DFT-LDA run on monoclinic TaMo (100) surface in C2/m, thickness t = 4.0 Å (remark: doubtful: it includes the strain energy of another functional's geometry) finished: surface energy γ = 3.44 J m-2
DFT-LDA run on rhombohedral Sn2PtSe6 in R-3, isolated sheet, 1L nanosheet finished: cleavage energy E_cl = 0.23 J m-2
mTASK run on rhombohedral ZnTe in R-3m, isolated sheet, 1L nanosheet finished: electron effective mass m* = 0.12 m_0
DFT (PBEsol) run on tetragonal FeIr7 in I4/mmm, cobalt replacing iron (Co_Fe), 1 out of 4 finished: density of states within about 0.4 eV of the Fermi energy = 0.984 states/eV per atom, DOS spin polarization near E_F = 2.62 %, total magnetization of the cell = 0.962 μB, largest local spin magnetic moment μ_spin = 2.604 μB
MACE-MPA-0 (machine-learned potential) run on monoclinic Co2Ni3 in C2/m finished: K_0 = 221 GPa
DFT (PBEsol) run on trigonal Ba3FeTaNbO9 in P3m1 finished: K_0 = 156 GPa
MACE-MPA-0 (machine-learned potential) run on tetragonal Al2SiS in I-42d finished: stiffness matrix element C44 = 33.86 GPa, Poisson's ratio ν_H in the Hill approximation = 0.353, polycrystalline P-wave velocity = 7.154 km/s, transverse elastic wave velocity in the polycrystal = 3.410 km/s, Θ_D (elastic) = 409.1 K
hybrid DFT (HSE06) run on tetragonal BaCa2Au2 in I4/mmm, cadmium replacing gold (Cd_Au), 1 out of 10 finished: density of states within about 0.4 eV of the Fermi energy = 0.623 states/eV per atom